With DFT (PBE), we obtain for the (110) surface of RuRhCo2 [P4/mmm] (5.6 Å film) an E_vac − E_F of 4.85 eV.
With DFT (PBEsol), we obtain for the (001) facet of Co2Cu3 [Immm] (6.3 Å thin film) an E_vac − E_F of 4.47 eV.
Calculations on the (311) facet of fcc aluminium (8.5 Å thin film) with DFT (LDA) yield an E_vac − E_F of 4.08 eV. Measurements on Al (Fm-3m) find a work function of 4.25 eV (approximate value).
With AM05, we obtain for the (010) surface of TiVSi4 [Amm2] (3.5 Å film) an E_vac − E_F of 4.34 eV.
Calculations on the (100) surface of Ti2GeSi3 [C2] (6.3 Å film) with RPBE yield an E_vac − E_F of 3.90 eV.
Calculations on the (110) facet of CuSn4 [Ccce] (5.7 Å thin film) with AM05 yield an E_vac − E_F of 4.14 eV.
With DFT (PBEsol), we obtain for a neutral Se vacancy (next to 3 Ge and 3 Sb) in a sheet of Ge2Sb2Se5 (36-atom cell) (remark: doubtful) an E_vac − E_F of 4.40 eV.
With r2SCAN+rVV10, we obtain for a (010) film of IrNiSi2 (about 12 Å thick (on the ordered crystal's own axes), with Pt for the outermost Ir) an E_vac − E_F of 4.73 eV.
With DFT (PBEsol), we obtain for the (110) surface of VFe2Al [Fm-3m] (4.0 Å film) (remark: doubtful) an E_vac − E_F of 4.73 eV.
Calculations on the (010) facet of CoGeNiSi [P21/m] (8.1 Å thin film) with DFT (PBEsol) yield an E_vac − E_F of 4.66 eV.
Calculations on the (100) surface of NiCu2 [Immm] (6.2 Å film) with DFT (PBEsol) yield an E_vac − E_F of 4.62 eV.
Calculations on the (0001) facet of D019 Mg0.25Cd0.75 (7.6 Å thin film) with DFT (PBE) yield an E_vac − E_F of 4.01 eV.